formula  space group  theory  quadrupole coupling size (Sb) [MHz]  highest NQR line (Sb) [MHz]  field gradient Vzz (Te) [×10²¹ V/m²]  field gradient's asymmetry (Te)
arsenopyrite-type RuSbTe  P21/c  r²SCAN  400  118  -15.0  0.65